Computed values

Within optB86b-vdW on r²SCAN geometries, Si-site In in rhodium silicide in No. 62 (element-rich limits at μi = μi(pure element) or where a vacancy formation energy reaches zero, other compounds neglected) (remark: not checked against measurements) is found to have an In impurity formation energy in the Rh-rich limit, referenced to bulk In of 0.29 eV and an In impurity formation energy in the Si-rich limit, referenced to bulk In of 1.86 eV.
Within RPBE on rescaled r²SCAN geometries, the bound O–vacancy pair, with the vacancy on the N site, in titanium aluminum nitride Ti2AlN in No. 194 (O coordinated by 6 Ti, vacancy formation energy included, O referenced to O2 gas and removed N to elemental N) (remark: not checked against measurements) is found to have a solution energy E_sol excluding zero-point energy of -1.16 eV and a solution energy with zero-point vibrational energy (ZPVE) evaluated at the r2SCAN level of -1.12 eV.
Within RPBE on r²SCAN geometries, Hf-site Ca in hafnium diboride in No. 191 (remark: not checked against measurements; may not be converged with the cell's size) is found to have a Ca impurity formation energy, referenced to bulk Ca and bulk Hf of 2.54 eV.
Interstitial B in dimolybdenum carbide in No. 60 (most favorable position, B surrounded by 6 Mo and 2 C atoms, supplied by B2H6 decomposition with H2 evolution) was studied in r2SCAN (remark: not checked against measurements), where its solution energy E_sol excluding zero-point energy equals 0.82 eV and its ZPE-corrected solution energy equals 0.50 eV.
Nb-site Ga in niobium carbide in No. 225 was studied in PBEsol on r²SCAN geometries (remark: not checked against measurements; the ideal crystal is unstable in this method), where its Ga impurity formation energy, referenced to bulk Ga and bulk Nb equals 4.06 eV.